Computed values

crystal	space group	case	functional	remark	surface energy γ [J/m^2]
CaLa₂Ru (100)	C2/m	18.8 Å thick	DFT-HSE06	doubtful: it includes the strain energy of another functional's geometry	0.4
SrScPd₂Al (100)	I4̄m2	8.5 Å thick	DFT-r2SCAN	-	1.1
Pt₂AuZn₇ (112̄0)	P3m1	8.5 Å thick	SevenNet-0 (machine-learned potential)	-	0.7
Cu₂In₂Sb (100)	C2/m	12.8 Å thick	DFT-PBEsol	-	0.6